Ge migration along the Σ5 (310)[001] symmetric tilt grain boundary in fcc Rh / PBEsol (remark: the same calculation in r2SCAN missed its lab check) / segregation energy from its most stable site in bulk Rh (negative if bound) -0.67 eV